Relaxed structures from a DFT study of these cases:
- a Ge dangling bond (backed by three Ge) with added Cl near the interface of GeO2 on Ge(001)
- a Ge dangling bond (backed by three Ge) near the interface of GeO2 on Ge(001)

They can include metastable forms and reference structures, such as a clean host or a free molecule. Learned potentials proposed many of the starting structures, and made any amorphous part.

A periodic cell (ClGe124H5O63), relaxed in r2SCAN:
193
Lattice="11.3532 0 0 0 11.3532 0 0.4811 -0.3806 28.5721" pbc="T T T"
O 4.981 4.876 0.114
H 4.323 9.327 0.065
O 5.781 0.602 0.548
O 3.153 2.843 0.822
O 8.573 8.243 0.788
H 11.134 5.442 1.008
Ge 7.201 1.374 1.309
Ge 2.031 7.443 1.319
Ge 9.753 9.488 1.322
Ge 1.979 1.655 1.454
Ge 4.271 4.046 1.513
Ge 10.175 4.378 1.54
Ge 3.856 9.186 1.496
Ge 7.447 7.126 1.66
Ge 0.186 8.411 2.667
Ge 3.051 11.19 2.73
Ge 8.586 11.196 2.656
Ge 0.174 2.758 2.753
Ge 5.909 2.8 2.824
Ge 2.939 5.639 2.766
Ge 5.727 8.365 2.861
Ge 8.735 5.613 3.034
Ge 10.058 1.272 4.088
Ge 4.489 1.271 4.168
Ge 1.542 4.202 4.201
Ge 1.511 9.89 4.161
Ge 7.176 9.867 4.18
Ge 7.25 4.178 4.316
Ge 4.39 6.917 4.286
Ge 10.209 7.062 4.276
Ge 3.012 2.732 5.54
Ge 8.695 2.697 5.602
Ge 2.948 8.428 5.586
Ge 8.666 8.467 5.579
Ge 0.097 11.265 5.596
Ge 0.191 5.591 5.689
Ge 5.804 5.551 5.718
Ge 5.845 11.264 5.667
Ge 1.557 1.341 6.971
Ge 10.09 4.146 7.029
Ge 7.261 7.032 7.016
Ge 4.386 9.83 7.019
Ge 7.275 1.315 7.065
Ge 4.385 4.108 7.074
Ge 1.594 7.011 7.082
Ge 10.053 9.855 7.054
Ge 2.96 -0.088 8.397
Ge 0.165 2.741 8.437
Ge 8.658 5.584 8.411
Ge 5.824 8.425 8.44
Ge 8.662 -0.093 8.503
Ge 5.833 2.713 8.471
Ge 2.993 5.566 8.49
Ge 11.481 8.415 8.457
Ge 7.258 4.174 9.84
Ge 1.569 9.847 9.837
Ge 4.37 1.3 9.852
Ge 10.11 1.334 9.882
Ge 1.554 4.144 9.899
Ge 4.438 6.992 9.877
Ge 10.054 6.979 9.867
Ge 7.217 9.834 9.898
Ge 2.997 8.437 11.25
Ge 5.755 -0.11 11.287
Ge 11.529 -0.104 11.274
Ge 2.981 2.71 11.306
Ge 8.7 2.8 11.261
Ge 5.845 5.552 11.279
Ge 11.461 5.559 11.293
Ge 8.633 8.388 11.296
Ge 7.192 1.396 12.574
Ge 1.562 7.013 12.625
Ge 1.569 1.282 12.747
Ge 4.409 4.153 12.698
Ge 7.236 6.94 12.734
Ge 10.1 9.822 12.655
Ge 10.088 4.159 12.785
Ge 4.356 9.83 12.761
Ge 8.601 -0.047 13.891
Ge 2.969 5.608 14.041
Ge 5.824 2.728 14.12
Ge 5.755 8.34 14.115
Ge 11.557 8.416 14.089
Ge 11.533 2.702 14.17
Ge 8.67 5.589 14.214
Ge 2.94 -0.132 14.254
Ge 7.299 9.806 15.285
Ge 10.003 1.219 15.412
Ge 1.683 4.163 15.504
Ge 4.47 1.27 15.592
Ge 7.181 4.17 15.584
Ge 4.238 7.016 15.592
Ge 10.182 7.028 15.553
Ge 1.505 9.768 15.723
O 10.098 4.132 16.321
Ge 9.144 8.954 16.604
Ge 8.899 2.906 16.77
Ge 11.345 5.291 16.831
Ge 10.858 10.765 16.759
Ge 5.837 10.973 16.796
Ge 3.358 3.036 16.904
Ge 5.588 5.478 16.89
Ge 2.825 8.288 17.258
O 4.505 4.233 17.568
Cl 7.123 0.69 18.194
O 6.282 6.51 18.168
O 8.38 8.722 18.197
H 11.448 5.245 18.34
O 10.838 0.139 18.397
O 2.583 2.383 18.354
O 1.932 7.181 18.436
Ge 4.53 9.645 18.409
O 9.107 2.774 18.513
O 3.879 11.068 19.241
O 10.571 7.287 19.424
O 6.756 4.048 19.545
O 1.065 9.5 19.466
Ge 0.885 7.783 19.732
Ge 9.156 8.312 19.702
O 5.437 8.774 19.665
Ge 6.275 7.242 19.763
Ge 8.316 3.325 19.947
Ge 11.148 10.643 19.882
Ge 2.582 2.937 20.006
O 0.97 3.567 20.246
O 3.752 4.215 20.256
O 7.868 7.459 20.494
O 9.76 9.751 20.506
O 9.535 4.38 20.646
Ge 5.428 4.434 20.672
Ge 3.995 0.239 20.895
O 5.521 6.16 20.929
O 0.482 0.389 21.009
O 2.958 1.624 21.089
O 8.029 2.01 21.059
O 5.642 0.664 21.309
Ge 11.025 3.83 21.391
O 1.242 7.454 21.418
O 3.527 10.249 21.897
Ge 6.583 1.934 22.042
O 5.815 3.513 22.108
O 10.668 2.481 22.422
O 11.499 5.054 22.485
Ge 11.396 0.915 22.61
O 5.712 8.437 22.581
Ge 0.503 6.694 22.829
O 10.225 -0.204 23.207
Ge 4.487 9.569 23.182
O 10.367 7.437 23.442
O 1.406 0.941 23.698
O 7.064 1.578 23.67
O 3.43 2.894 23.669
O 7.678 6.392 23.722
Ge 6.122 7.212 23.794
O 4.657 6.221 24.026
H 3.895 3.639 24.067
O 1.69 6.519 24.095
O 5.112 10.917 24.097
O 3.316 8.768 24.194
Ge 6.65 0.17 24.611
Ge 2.128 2.24 24.62
Ge 9.229 6.698 24.587
O 7.99 10.399 24.585
Ge 3.238 7.093 24.669
Ge 9.624 -0.321 24.849
O 0.933 3.484 24.863
O 10.043 5.255 25.15
O 6.077 8.298 25.182
H 9.668 0.978 25.631
O 10.491 9.717 25.584
Ge 11.263 4.316 25.989
O 8.764 7.638 26.002
O 2.802 1.543 26.072
O 6.495 0.717 26.268
O 3.157 6.852 26.401
Ge 7.136 8.043 26.535
O 1.706 10.184 26.483
O 10.399 3.032 26.826
Ge 11.54 9.444 26.928
O 11.802 7.726 27.017
Ge 2.686 0.136 27.082
O 0.957 5.097 27.166
O 6.421 6.634 27.273
O 4.248 10.756 27.375
Ge 1.764 6.644 27.477
O 6.967 9.489 27.505
Ge 5.981 10.964 27.513
O 8.094 4.345 27.661
Ge 9.351 3.242 28.226
Ge 6.944 5.431 28.441
O 10.801 9.954 28.437
O 1.825 0.59 28.534
O 8.623 1.657 28.529

A periodic cell (ClGe124H5O63), relaxed in r2SCAN:
193
Lattice="11.3532 0 0 0 11.3532 0 0.4811 -0.3806 28.5721" pbc="T T T"
O 5.008 4.851 0.127
H 4.339 9.342 0.066
O 5.791 0.628 0.532
O 3.167 2.836 0.836
O 8.588 8.231 0.799
H 11.158 5.441 1.037
Ge 7.214 1.375 1.307
Ge 2.045 7.442 1.296
Ge 9.771 9.475 1.325
Ge 1.984 1.653 1.459
Ge 4.288 4.035 1.527
Ge 10.192 4.371 1.544
Ge 3.871 9.185 1.494
Ge 7.462 7.116 1.674
Ge 0.204 8.396 2.67
Ge 3.06 11.183 2.732
Ge 8.599 11.187 2.652
Ge 0.185 2.751 2.766
Ge 5.924 2.788 2.839
Ge 2.949 5.637 2.762
Ge 5.74 8.36 2.866
Ge 8.75 5.599 3.044
Ge 10.07 1.258 4.093
Ge 4.501 1.258 4.178
Ge 1.558 4.197 4.208
Ge 1.527 9.877 4.168
Ge 7.194 9.859 4.186
Ge 7.266 4.167 4.331
Ge 4.402 6.91 4.289
Ge 10.227 7.046 4.286
Ge 3.027 2.724 5.553
Ge 8.711 2.678 5.612
Ge 2.965 8.418 5.598
Ge 8.683 8.456 5.588
Ge 0.112 11.253 5.604
Ge 5.814 5.543 5.726
Ge 0.208 5.577 5.706
Ge 5.862 11.252 5.679
Ge 1.574 1.325 6.984
Ge 10.112 4.115 7.042
Ge 7.276 7.019 7.027
Ge 4.408 9.814 7.033
Ge 7.29 1.307 7.083
Ge 4.399 4.101 7.089
Ge 1.613 7 7.097
Ge 10.071 9.843 7.066
Ge 2.984 -0.1 8.41
Ge 8.671 5.552 8.409
Ge 8.683 -0.103 8.519
Ge 0.19 2.719 8.466
Ge 5.844 2.705 8.491
Ge 3.01 5.557 8.512
Ge 0.147 8.404 8.473
Ge 5.844 8.411 8.463
Ge 4.383 1.292 9.876
Ge 10.135 1.308 9.916
Ge 1.581 4.128 9.928
Ge 7.27 4.164 9.863
Ge 10.071 6.94 9.854
Ge 4.454 6.98 9.908
Ge 1.599 9.832 9.852
Ge 7.236 9.83 9.916
Ge 0.211 -0.139 11.308
Ge 5.773 -0.109 11.312
Ge 8.709 2.779 11.278
Ge 5.852 5.533 11.319
Ge 11.481 5.548 11.306
Ge 8.65 8.342 11.273
Ge 3.021 8.431 11.284
Ge 3.009 2.702 11.352
Ge 7.218 1.381 12.614
Ge 1.592 6.984 12.649
Ge 10.151 9.709 12.632
Ge 7.227 6.964 12.748
Ge 1.591 1.27 12.789
Ge 4.453 4.122 12.775
Ge 10.091 4.155 12.79
Ge 4.379 9.84 12.793
Ge 8.652 -0.148 13.793
Ge 2.981 5.588 14.085
Ge 11.585 8.341 14.15
Ge 5.902 2.726 14.224
Ge 11.535 2.71 14.185
Ge 8.679 5.619 14.195
Ge 5.771 8.366 14.17
Ge 2.993 -0.114 14.311
Ge 10.053 1.098 15.301
Ge 7.364 9.824 15.307
Ge 1.663 4.149 15.54
Ge 7.186 4.319 15.636
Ge 10.183 6.935 15.624
Ge 4.204 7.059 15.623
Ge 4.528 1.283 15.7
Ge 1.539 9.762 15.736
O 8.681 1.638 16.314
Ge 9.181 8.918 16.625
Ge 10.898 10.736 16.76
O 10.279 3.737 16.854
Ge 11.326 5.184 16.94
Ge 5.549 5.554 16.927
Ge 5.943 10.988 16.881
Ge 3.342 3.053 16.968
Ge 8.645 3.161 17.201
Ge 2.838 8.337 17.288
O 4.486 4.277 17.575
O 6.293 6.51 18.234
O 8.358 8.746 18.196
O 10.797 0.187 18.364
O 2.525 2.482 18.43
H 11.628 5.386 18.407
Ge 4.567 9.652 18.42
O 1.933 7.3 18.499
Cl 7.052 0.5 18.553
O 3.886 11.069 19.242
O 10.576 7.41 19.416
Ge 8.273 3.13 19.641
O 6.725 4.015 19.558
O 1.053 9.636 19.586
Ge 9.137 8.391 19.714
O 5.401 8.758 19.712
Ge 6.282 7.252 19.826
Ge 0.879 7.906 19.781
Ge 11.088 10.756 19.895
Ge 2.63 2.979 20.103
O 9.689 4.07 20.144
O 3.836 4.215 20.326
O 1.136 3.755 20.522
O 7.88 7.518 20.529
O 9.702 9.853 20.505
Ge 5.502 4.428 20.752
Ge 4.006 0.227 20.901
O 11.633 0.633 20.967
O 8.074 1.972 20.968
O 5.607 6.153 21.024
O 2.947 1.591 21.104
Ge 10.954 3.88 21.332
O 5.642 0.64 21.355
O 1.232 7.521 21.45
O 3.512 10.238 21.893
Ge 6.657 1.898 22.005
O 5.905 3.477 22.165
O 10.897 5.36 22.217
O 10.638 2.658 22.531
Ge 11.287 1.045 22.63
O 5.71 8.437 22.588
Ge 0.43 6.718 22.802
O 10.14 -0.102 23.216
Ge 4.446 9.528 23.178
O 7.138 1.477 23.62
O 3.41 2.895 23.637
O 10.453 7.574 23.61
O 1.329 0.994 23.681
O 7.716 6.437 23.717
Ge 6.129 7.197 23.781
O 1.719 6.293 23.91
O 4.683 6.166 23.974
H 3.932 3.588 24.059
O 3.251 8.663 24.116
O 5.068 10.859 24.131
Ge 6.628 0.114 24.584
Ge 2.101 2.267 24.597
Ge 9.248 6.75 24.617
Ge 3.206 6.976 24.563
O 7.966 10.336 24.607
O 0.945 3.551 24.844
Ge 9.571 -0.304 24.865
O 10.04 5.28 25.146
O 6.037 8.252 25.191
O 10.497 9.768 25.582
H 9.56 0.98 25.67
Ge 11.247 4.33 25.984
O 8.746 7.653 26.044
O 2.77 1.568 26.052
O 6.479 0.714 26.228
O 3.112 6.744 26.297
Ge 7.105 8.042 26.543
O 1.72 10.2 26.482
O 10.395 3.028 26.805
O 0.471 7.734 26.94
Ge 11.551 9.454 26.909
Ge 2.672 0.171 27.078
O 0.903 5.104 27.199
O 6.405 6.642 27.315
Ge 1.761 6.636 27.436
O 4.234 10.805 27.403
Ge 5.971 -0.364 27.5
O 6.929 9.498 27.499
O 8.116 4.358 27.665
Ge 9.368 3.245 28.222
O 10.832 9.927 28.439
O 1.809 0.629 28.53
O 8.639 1.663 28.533
Ge 6.957 5.427 28.455

A periodic cell (ClGe124H5O63), relaxed in r2SCAN:
193
Lattice="11.3532 0 0 0 11.3532 0 0.4811 -0.3806 28.5721" pbc="T T T"
O 4.987 4.859 0.1
H 4.321 9.299 0.058
O 5.799 0.569 0.548
O 3.145 2.844 0.809
O 8.552 8.237 0.774
H 11.127 5.448 1.015
Ge 7.205 1.369 1.305
Ge 2.026 7.432 1.321
Ge 9.737 9.486 1.288
Ge 1.969 1.652 1.428
Ge 4.268 4.042 1.5
Ge 10.169 4.376 1.533
Ge 3.848 9.175 1.488
Ge 7.434 7.119 1.651
Ge 0.17 8.41 2.642
Ge 8.582 11.19 2.647
Ge 0.166 2.753 2.74
Ge 3.036 11.186 2.71
Ge 5.898 2.793 2.812
Ge 2.935 5.632 2.762
Ge 5.715 8.358 2.856
Ge 8.721 5.607 3.025
Ge 10.045 1.273 4.078
Ge 1.488 9.892 4.14
Ge 4.469 1.27 4.153
Ge 1.528 4.2 4.191
Ge 7.16 9.867 4.17
Ge 7.23 4.178 4.305
Ge 4.375 6.917 4.283
Ge 10.19 7.067 4.259
Ge 2.994 2.73 5.532
Ge 8.675 2.698 5.59
Ge 2.92 8.431 5.571
Ge 8.645 8.467 5.569
Ge 11.432 11.265 5.585
Ge 5.785 5.549 5.711
Ge 0.17 5.596 5.673
Ge 5.823 11.265 5.655
Ge 1.533 1.343 6.961
Ge 10.064 4.154 7.014
Ge 7.236 7.035 7.007
Ge 4.351 9.837 7.003
Ge 10.028 9.86 7.043
Ge 7.25 1.322 7.055
Ge 4.361 4.11 7.067
Ge 1.567 7.016 7.073
Ge 2.929 -0.082 8.393
Ge 11.491 2.747 8.42
Ge 8.631 5.588 8.405
Ge 5.783 8.427 8.418
Ge 11.451 8.422 8.45
Ge 8.635 -0.088 8.492
Ge 5.808 2.72 8.467
Ge 2.964 5.568 8.479
Ge 4.337 1.312 9.846
Ge 7.227 4.186 9.839
Ge 1.531 9.857 9.835
Ge 10.082 1.347 9.868
Ge 1.521 4.149 9.886
Ge 4.4 7 9.867
Ge 10.021 6.989 9.861
Ge 7.166 9.843 9.868
Ge 2.958 8.441 11.245
Ge 5.715 -0.105 11.277
Ge 11.492 -0.086 11.273
Ge 2.945 2.722 11.301
Ge 8.673 2.808 11.253
Ge 5.807 5.568 11.277
Ge 11.431 5.564 11.282
Ge 8.568 8.399 11.264
Ge 7.157 1.402 12.555
Ge 1.522 7.018 12.624
Ge 10.011 9.846 12.61
Ge 4.366 4.173 12.697
Ge 7.189 6.964 12.733
Ge 1.544 1.294 12.754
Ge 10.059 4.17 12.779
Ge 4.31 9.841 12.756
Ge 8.543 -0.03 13.902
Ge 11.439 8.426 14.008
Ge 5.793 2.733 14.094
Ge 2.944 5.636 14.065
Ge 5.707 8.368 14.125
Ge 11.509 2.723 14.174
Ge 8.626 5.601 14.197
Ge 2.896 -0.141 14.266
Ge 7.238 9.828 15.318
Ge 9.953 1.258 15.405
Ge 1.653 4.189 15.527
Ge 10.116 7.058 15.535
Ge 4.451 1.285 15.579
Ge 7.14 4.181 15.559
Ge 4.221 7.042 15.631
Ge 1.333 9.771 15.624
O 10.083 4.163 16.217
Ge 9.082 8.967 16.624
Ge 8.884 2.965 16.759
Ge 11.289 5.328 16.814
Ge 10.761 10.8 16.76
Ge 3.357 3.049 16.884
Ge 5.577 5.479 16.894
Ge 5.888 11.098 16.871
Ge 2.582 8.268 17.119
O 4.486 4.246 17.583
O 3.273 9.628 17.99
Cl 7.324 0.886 18.07
O 6.398 6.406 18.17
O 8.331 8.725 18.222
O 2.71 2.244 18.321
H 11.316 5.272 18.326
O 10.73 0.181 18.394
O 1.847 7.229 18.433
O 9.214 2.96 18.495
Ge 4.774 10.068 18.779
O 10.541 7.317 19.472
O 0.944 9.58 19.486
O 6.814 4.005 19.583
O 5.368 8.633 19.614
Ge 6.277 7.163 19.747
Ge 9.112 8.316 19.731
Ge 0.847 7.865 19.755
Ge 11.018 10.7 19.897
Ge 2.642 2.767 19.989
Ge 8.415 3.371 19.974
O 1.004 3.332 20.207
O 3.799 4.043 20.304
O 7.847 7.418 20.511
O 9.638 9.794 20.52
Ge 5.467 4.352 20.696
O 9.639 4.409 20.703
Ge 4.231 0.079 20.753
O 3.041 1.354 20.922
O 5.493 6.087 20.9
O 11.668 0.487 21.007
O 8.169 2.032 21.076
O 5.805 0.632 21.329
Ge 11.144 3.811 21.384
O 1.227 7.606 21.447
O 3.646 10.194 21.854
Ge 6.722 1.912 22.063
O 5.904 3.47 22.146
O 0.525 5.068 22.282
O 10.741 2.583 22.548
Ge 11.313 0.944 22.645
O 5.75 8.367 22.581
Ge 0.53 6.707 22.797
O 10.101 -0.137 23.223
Ge 4.547 9.527 23.177
O 10.307 7.31 23.332
O 3.387 2.766 23.545
O 1.319 0.871 23.74
O 7.185 1.53 23.693
O 7.651 6.287 23.743
Ge 6.113 7.141 23.802
H 3.832 3.56 23.866
O 4.62 6.189 24.026
O 1.632 6.616 24.147
O 5.168 10.886 24.082
O 3.362 8.769 24.206
Ge 6.69 0.141 24.625
Ge 2.126 2.17 24.587
Ge 9.222 6.622 24.558
Ge 3.227 7.099 24.681
O 8.001 10.333 24.675
O 1.033 3.494 24.892
Ge 9.632 10.983 24.895
O 10.101 5.204 25.088
O 6.083 8.246 25.174
O 10.585 9.657 25.502
H 9.698 0.88 25.751
O 2.846 1.468 26.015
Ge 11.297 4.282 25.986
O 8.786 7.598 25.962
O 6.498 0.706 26.274
O 3.152 6.845 26.411
Ge 7.162 8.019 26.514
O 1.748 10.105 26.527
O 10.412 3.005 26.812
Ge 11.55 9.403 26.917
Ge 2.704 0.097 27.07
O 11.782 7.688 27.074
O 0.954 5.073 27.189
O 6.444 6.614 27.258
O 4.266 10.732 27.394
Ge 1.766 6.618 27.491
O 6.984 9.462 27.49
Ge 5.999 10.939 27.512
O 8.111 4.338 27.645
Ge 9.362 3.23 28.212
Ge 6.952 5.413 28.431
O 10.746 9.949 28.382
O 1.824 0.603 28.497
O 8.625 1.652 28.524

A periodic cell (ClGe124H5O63), relaxed in HSE06:
193
Lattice="11.3532 0 0 0 11.3532 0 0.4811 -0.3806 28.5721" pbc="T T T"
O 8.155 2.034 0.008
H 4.292 9.34 0.085
O 4.978 4.889 0.155
O 5.795 0.583 0.552
O 8.573 8.25 0.827
O 3.147 2.844 0.864
H 11.144 5.444 1.034
Ge 7.194 1.36 1.33
Ge 2.021 7.435 1.335
Ge 9.756 9.485 1.356
Ge 1.969 1.657 1.471
Ge 4.265 4.046 1.537
Ge 3.842 9.183 1.522
Ge 10.175 4.381 1.557
Ge 7.444 7.127 1.672
Ge 0.179 8.398 2.691
Ge 3.034 11.187 2.749
Ge 8.58 11.192 2.68
Ge 0.164 2.754 2.77
Ge 5.898 2.788 2.84
Ge 2.93 5.637 2.785
Ge 5.72 8.359 2.876
Ge 8.725 5.608 3.048
Ge 10.051 1.269 4.104
Ge 4.475 1.264 4.183
Ge 1.532 4.197 4.215
Ge 1.5 9.882 4.178
Ge 7.166 9.861 4.196
Ge 7.24 4.17 4.327
Ge 4.381 6.914 4.3
Ge 10.199 7.053 4.294
Ge 3.002 2.728 5.551
Ge 8.687 2.691 5.614
Ge 2.939 8.424 5.598
Ge 8.655 8.461 5.59
Ge 11.438 11.258 5.61
Ge 5.794 5.544 5.727
Ge 0.181 5.584 5.703
Ge 5.833 11.258 5.679
Ge 1.547 1.335 6.979
Ge 10.08 4.139 7.039
Ge 7.251 7.024 7.023
Ge 4.376 9.823 7.029
Ge 7.264 1.31 7.073
Ge 4.374 4.102 7.083
Ge 1.585 7.006 7.092
Ge 10.041 9.849 7.065
Ge 2.949 -0.093 8.404
Ge 0.155 2.733 8.444
Ge 8.648 5.578 8.417
Ge 5.815 8.417 8.444
Ge 8.65 -0.1 8.511
Ge 5.822 2.707 8.477
Ge 2.983 5.559 8.497
Ge 11.47 8.409 8.464
Ge 7.247 4.169 9.842
Ge 1.557 9.842 9.84
Ge 4.359 1.294 9.857
Ge 10.098 1.329 9.886
Ge 1.543 4.137 9.903
Ge 4.428 6.986 9.88
Ge 10.044 6.973 9.872
Ge 7.206 9.825 9.902
Ge 2.988 8.432 11.248
Ge 5.743 -0.119 11.288
Ge 11.516 -0.111 11.275
Ge 2.969 2.704 11.309
Ge 8.688 2.794 11.261
Ge 5.833 5.545 11.28
Ge 11.451 5.552 11.293
Ge 8.622 8.381 11.3
Ge 7.179 1.389 12.57
Ge 1.555 7.005 12.621
Ge 1.557 1.275 12.745
Ge 4.398 4.147 12.7
Ge 7.224 6.932 12.732
Ge 10.089 9.816 12.656
Ge 10.076 4.153 12.783
Ge 4.343 9.825 12.761
Ge 8.59 -0.05 13.887
Ge 2.958 5.604 14.041
Ge 5.809 2.717 14.114
Ge 5.742 8.332 14.109
Ge 11.548 8.409 14.079
Ge 2.925 -0.139 14.249
Ge 11.522 2.697 14.165
Ge 8.658 5.581 14.21
Ge 7.283 9.804 15.274
Ge 9.992 1.218 15.406
Ge 1.665 4.157 15.498
Ge 10.171 7.024 15.538
Ge 4.449 1.267 15.587
Ge 7.169 4.158 15.57
Ge 4.229 7.014 15.592
Ge 1.492 9.759 15.71
O 10.069 4.144 16.344
Ge 9.136 8.954 16.582
Ge 10.852 10.761 16.745
Ge 8.886 2.901 16.762
Ge 11.331 5.291 16.82
Ge 5.815 10.968 16.782
Ge 3.337 3.032 16.901
Ge 5.581 5.466 16.876
Ge 2.814 8.292 17.25
O 4.493 4.224 17.534
Cl 7.106 0.676 18.166
O 6.306 6.463 18.156
O 8.389 8.719 18.176
H 11.46 5.268 18.327
O 10.859 0.111 18.387
O 2.564 2.397 18.355
O 1.922 7.195 18.424
Ge 4.519 9.643 18.4
O 9.066 2.721 18.497
O 3.893 11.05 19.261
O 10.569 7.302 19.402
O 1.069 9.49 19.501
O 6.763 4.022 19.557
O 5.433 8.737 19.615
Ge 6.282 7.222 19.732
Ge 0.88 7.775 19.726
Ge 9.153 8.315 19.681
Ge 8.318 3.293 19.94
Ge 11.152 10.636 19.881
Ge 2.59 2.931 20.01
O 3.781 4.184 20.241
O 1.002 3.589 20.295
O 7.866 7.46 20.462
O 9.756 9.75 20.481
O 9.554 4.335 20.607
Ge 5.442 4.426 20.671
Ge 4.004 0.231 20.907
O 5.53 6.149 20.899
O 0.467 0.382 21.013
O 2.963 1.611 21.075
O 8.026 2.004 21.074
O 5.637 0.68 21.323
Ge 11.024 3.818 21.399
O 1.22 7.404 21.4
O 3.551 10.247 21.916
Ge 6.584 1.94 22.054
O 5.827 3.517 22.108
O 10.678 2.463 22.418
O 11.407 5.06 22.503
Ge 11.416 0.908 22.617
O 5.71 8.419 22.594
Ge 0.5 6.677 22.83
O 10.286 -0.226 23.248
Ge 4.498 9.554 23.198
O 10.395 7.435 23.488
O 1.435 0.978 23.683
O 7.04 1.591 23.686
O 3.429 2.945 23.7
O 7.691 6.392 23.722
Ge 6.133 7.197 23.796
O 4.674 6.209 24.037
O 1.726 6.487 24.047
H 3.905 3.672 24.112
O 5.135 10.893 24.107
O 3.336 8.742 24.206
Ge 6.653 0.18 24.622
Ge 2.136 2.261 24.633
Ge 9.234 6.689 24.597
O 8.003 10.434 24.577
Ge 3.247 7.067 24.665
Ge 9.633 -0.307 24.866
O 0.926 3.477 24.901
O 10.032 5.251 25.181
O 6.091 8.275 25.18
H 9.674 1.01 25.617
O 10.448 9.746 25.672
Ge 11.249 4.31 26.011
O 8.752 7.625 26.002
O 2.81 1.553 26.075
O 6.492 0.7 26.281
O 3.14 6.814 26.39
Ge 7.132 8.029 26.539
O 1.685 10.233 26.485
O 10.387 3.035 26.852
O 0.487 7.756 27.032
Ge 11.549 9.465 26.963
Ge 2.687 0.157 27.091
O 0.925 5.114 27.183
O 6.431 6.624 27.284
O 4.242 10.773 27.39
Ge 1.764 6.639 27.484
O 6.937 9.473 27.497
Ge 5.974 10.955 27.524
O 8.078 4.322 27.707
Ge 9.346 3.234 28.252
O 1.834 0.615 28.54
Ge 6.938 5.428 28.456
O 10.85 9.943 28.494
